[PBEsol] tetragonal C1 Co4 Fe2 Ge2 (101) in #139, 4.1 Å thin film: work function = 4.70 eV
[optB86b-vdW] Ti2In5, (100) film, about 10 Å thick, with Cd for the outermost In: work function = 4.12 eV